According to transition-state theory on r2SCAN+rVV10, the reaction O-HfCl3* + MeOH → O-HfCl2(OMe)* + HCl (co-reactant's ligand exchange; following O-H* + HfCl4 → O-HfCl3* + HCl; the grafted Hf is bonded to one O and one OH of the surface) on α-cristobalite SiO$_2$(101) with 4.9 single Si-OH groups per nm² (surface cell area 1.63 nm²) (remark: this method missed its lab check on barriers; the products lie above the transition state) has a common logarithm of the barrier-crossing frequency per free site, in s⁻¹, from the gas at 1 Torr and 300 °C of 2.4, a common logarithm of the barrier-crossing frequency per free site, in s⁻¹, from the gas at 1 Torr and 400 °C of 2.2, a log₁₀ of the first-order rate constant for reaction from the adsorbed state, in s⁻¹, at 100 °C of 0.0, a log₁₀ of the first-order rate constant for reaction from the adsorbed state, in s⁻¹, at 200 °C of 2.7, a log₁₀ of the first-order rate constant for reaction from the adsorbed state, in s⁻¹, at 300 °C of 4.4 and a log₁₀ of the first-order rate constant for reaction from the adsorbed state, in s⁻¹, at 400 °C of 5.6.
At the transition-state theory on HSE06-D3(BJ)//r2SCAN+rVV10 with a ωB97M-V cluster correction level, the reaction PH3(g) → PH2* + H* (dissociative adsorption) at the two atoms of one dimer (bare Si and bare Si) on otherwise Br-terminated Si(001)-(2×1) (surface cell area 2.36 nm²) (remark: r2SCAN+rVV10 missed its lab check on barriers) shows a common logarithm of the barrier-crossing frequency per free site, in s⁻¹, from the gas at 1 Torr and 600 °C of 4.7, a common logarithm of the barrier-crossing frequency per free site, in s⁻¹, from the gas at 1 Torr and 800 °C of 4.3, a common logarithm of the barrier-crossing frequency per free site, in s⁻¹, from the gas at 1 Torr and 1000 °C of 4.0, a log₁₀ of the first-order rate constant for reaction from the adsorbed state, in s⁻¹, at 400 °C of 5.9, a log₁₀ of the first-order rate constant for reaction from the adsorbed state, in s⁻¹, at 600 °C of 7.4 and a log₁₀ of the first-order rate constant for reaction from the adsorbed state, in s⁻¹, at 800 °C of 8.4.
At the transition-state theory on HSE06-D3(BJ)//r2SCAN+rVV10 level, the reaction H2(g) + Cl* → H* + HCl(g) (exchange with a surface group; the two bonds swap partners) at a surface Ge atom next to Ge on chlorine-passivated silicon (001) surface with 2×1 periodicity (surface cell area 2.36 nm²) (remark: not checked against measurements) shows a common logarithm of the barrier-crossing frequency per free site, in s⁻¹, from the gas at 1 Torr and 400 °C of -9.3, a common logarithm of the barrier-crossing frequency per free site, in s⁻¹, from the gas at 1 Torr and 600 °C of -6.2, a common logarithm of the barrier-crossing frequency per free site, in s⁻¹, from the gas at 1 Torr and 800 °C of -4.2 and a common logarithm of the barrier-crossing frequency per free site, in s⁻¹, from the gas at 1 Torr and 1000 °C of -2.8.
According to transition-state theory on RPBE//r2SCAN+rVV10, the reaction Al(CH3)3(g) + H* → Al(CH3)2* + CH4(g) (exchange with a surface group; the molecule's C atom bonds to the surface group's H atom, and the rest of the molecule stays on the surface) at a surface P atom on H:In$_{0.5}$Ga$_{0.5}$P(001)-2×2 (one H adsorbed on each dimer, 1.28 nm² slab cell) (remark: not checked against measurements; one random arrangement of the alloy) has a common logarithm of the barrier-crossing frequency per free site, in s⁻¹, from the gas at 1 Torr and 400 °C of -3.7, a common logarithm of the barrier-crossing frequency per free site, in s⁻¹, from the gas at 1 Torr and 550 °C of -2.9 and a common logarithm of the barrier-crossing frequency per free site, in s⁻¹, from the gas at 1 Torr and 700 °C of -2.3.